Computed values

When interstitial H near the interface of nitrided SiO2 on 4H-SiC(11-20) (3.7 Å into the 4H-SiC from interface 1, bonded to 1 C + 1 Si at charge +1, bonded to 3 Si at charge -1) is calculated with HSE (remark: one site in one model; a metastable level; this method missed its lab check; includes rebonding), the vertical level above valence band of 4H-SiC (charge 0 to +1) is 1.61 eV, the relaxation energy after the vertical transition (charge 0 to +1) is 0.88 eV and the mass-weighted displacement ΔQ between the charge states (+1/0) is 4.7 amu^½ Å.